DFT results

DFT (PBE) predicts that Cd2Zn2SnGeO8 in Pmm2 has a mixing energy relative to CdZnSnO₄ and CdZnGeO₄ in the Pmma structure of 7.068 meV per atom.